First-principles data

compound, space group, system, method, remark, result
Cu3NbS2Se2, Cmm2, Se vacancy, DD-RSH-CAM, -, ε(0/1+) − Ev 1.14 eV; Ec − ε(0/1+) 1.63 eV
Cd2Na14O9, P-3, Cd-site Li, HSE06, further charges may be stable, ε(1-/0) − Ev 1.08 eV; Ec − ε(1-/0) 1.80 eV
Tl2TeO3, P21/c, Cr on Te's site, HSE06, -, ε(1+/2+) − Ev 0.95 eV; Ec − ε(1+/2+) 2.14 eV; ε(2-/1-) − Ev 2.25 eV; Ec − ε(2-/1-) 0.85 eV
As4Ga2SiZn, I-42m, Si vacancy, r2SCAN with HSE06 band edges, -, ε(0/2+) − Ev 0.36 eV; Ec − ε(0/2+) 1.31 eV; ε(2-/0) − Ev 1.03 eV; Ec − ε(2-/0) 0.65 eV; ε(3-/2-) − Ev 1.12 eV; Ec − ε(3-/2-) 0.56 eV